DFT results

GGA-PBEsol run on Rb2Zn2AsP (P-6m2), 1 + 1 superlattice finished: hole effective mass (harmonic mean over directions) = 0.116 m0, isotropic shear modulus μ (Hill approximation) = 25.43 GPa, VRH Young's modulus = 62.01 GPa, maximum phonon frequency at Γ (simulation cell) = 285.7 cm⁻¹, VRH Poisson's ratio = 0.220, longitudinal acoustic velocity (polycrystalline average) = 4.088 km/s